Calculated properties

4H-carborundum, Ge dopant on a Si site neighboring the C vacancy, 4H polytype, charge +1, spin 1/2, on the hexagonal site of Si and the quasi-cubic site of C, about Cs symmetry, nucleus: C with 4 Si at 1.86 to 1.89 Å, 1.86 Å from the atom with the most spin, mean of 2 alike | PBEsol on HSE06 geometries | isotropic ¹³C hyperfine coupling a 12.8 MHz | axial ¹³C hyperfine coupling b (A∥ = a + 2b) 2.28 MHz | net spin on the atom (in its Voronoi cell) 0.025 electrons
diamond (carbon), substitutional N, charge 0, spin 1/2, about C3v symmetry, nucleus: C with 3 C at 1.48 Å, with the most spin | DD-PBE0 on HSE06 geometries | isotropic ¹³C hyperfine coupling a 183 MHz | axial ¹³C hyperfine coupling b (A∥ = a + 2b) 67.1 MHz | net spin on the atom (in its Voronoi cell) 0.562 electrons